Simulation summary

HfO2 (P21/c) (baddeleyite phase, a < b < c, β = 100°, uniaxial compression along [001], all other stress components relaxed) was studied in DFT (r2SCAN) (remark: past the first instability in r2SCAN), where its frequency of the softest non-translational phonon mode in a small supercell under 20% compressive strain (negative values denote imaginary modes) equals -3.70 THz and its frequency of the softest non-translational phonon mode in a small supercell under 22% compressive strain (negative values denote imaginary modes) equals -8.42 THz.
Within r2SCAN+rVV10, C (P63/mmc) (graphitic phase, under uniaxial tensile stress along [10-10]) is found to have a lowest normal-mode frequency of a small supercell at tensile strain ε = 15% (centre-of-mass translations omitted, negative for an unstable mode) of 1.17 THz.
Rh (Fm-3m) (tensile loading in the [100] direction, uniaxial stress state) was studied in DFT (r2SCAN) (remark: run without spin, though a magnetic state lies lower at the highest stress; past the first instability in r2SCAN), where its lowest normal-mode frequency of a small supercell at tensile strain ε = 12.5% (centre-of-mass translations omitted, negative for an unstable mode) equals -2.04 THz, its lowest normal-mode frequency of a small supercell at tensile strain ε = 15% (centre-of-mass translations omitted, negative for an unstable mode) equals -2.98 THz and its lowest normal-mode frequency of a small supercell at tensile strain ε = 22.5% (centre-of-mass translations omitted, negative for an unstable mode) equals -3.92 THz.
Within DFT (r2SCAN), WSi2 (I4/mmm) (C11b crystal, pulled along [100], hydrostatic confining pressure held at 4 GPa, other stresses relaxed, stress and strain exclude the hydrostatic preload) is found to have a lowest normal-mode frequency of a small supercell at tensile strain ε = 10% (centre-of-mass translations omitted, negative for an unstable mode) of 2.83 THz and a lowest normal-mode frequency of a small supercell at tensile strain ε = 12.5% (centre-of-mass translations omitted, negative for an unstable mode) of 1.66 THz.
Within DFT (r2SCAN), Pt (Fm-3m) (tensile loading in the [110] direction, uniaxial stress state) (remark: a lower, probably false magnetic state was set aside) is found to have a lowest normal-mode frequency of a small supercell at tensile strain ε = 2.5% (centre-of-mass translations omitted, negative for an unstable mode) of 1.98 THz.
Within DFT (r2SCAN), Al (Fm-3m) (in biaxial tension in (100), equal strains in the plane, free along its normal) is found to have a lowest phonon frequency at 8% biaxial strain (small-supercell wavevectors, translational modes excluded, negative if imaginary) of 1.13 THz.
TiN (Fm-3m) (in compression along [111], other stresses relaxed) was studied in DFT (r2SCAN), where its frequency of the softest non-translational phonon mode in a small supercell under 18% compressive strain (negative values denote imaginary modes) equals 3.22 THz.
Within DFT (r2SCAN), Mo (Im-3m) (stretched along [100] with all other stress components relaxed to a constant 4 GPa hydrostatic pressure, stress and strain in excess of their hydrostatic values) is found to have a lowest normal-mode frequency of a small supercell at tensile strain ε = 12.5% (centre-of-mass translations omitted, negative for an unstable mode) of 1.73 THz.
Ru (P63/mmc) (tensile loading in the [0001] direction, uniaxial stress state) was studied in DFT (r2SCAN), where its lowest normal-mode frequency of a small supercell at tensile strain ε = 5% (centre-of-mass translations omitted, negative for an unstable mode) equals 2.84 THz.
WC (P-6m2) (WC prototype, [10-10] tensile loading, all other stresses zero) was studied in DFT (r2SCAN), where its lowest normal-mode frequency of a small supercell at tensile strain ε = 20% (centre-of-mass translations omitted, negative for an unstable mode) equals 2.48 THz.
Ga2O3 (C2/m) (β-gallia structure, lattice parameters b < c < a, monoclinic angle 104°, uniaxially strained normal to the (001) plane, laterally clamped) was studied in DFT (r2SCAN), where its lowest normal-mode frequency of a small supercell at tensile strain ε = 7.5% (centre-of-mass translations omitted, negative for an unstable mode) equals 2.88 THz and its lowest normal-mode frequency of a small supercell at tensile strain ε = 9% (centre-of-mass translations omitted, negative for an unstable mode) equals 2.65 THz.
Within DFT (r2SCAN), W (Im-3m) (compressed along the [111] axis, cell otherwise free to relax) (remark: past the first instability in r2SCAN) is found to have a frequency of the softest non-translational phonon mode in a small supercell under 18% compressive strain (negative values denote imaginary modes) of 1.17 THz, a frequency of the softest non-translational phonon mode in a small supercell under 20% compressive strain (negative values denote imaginary modes) of -1.91 THz and a frequency of the softest non-translational phonon mode in a small supercell under 30% compressive strain (negative values denote imaginary modes) of -8.94 THz.